Simulation summary

Ta-W compound Ta3W5 in Im-3m / RPA@r2SCAN / mixing energy relative to W and Ta in the Im-3m structure -93.72 meV per atom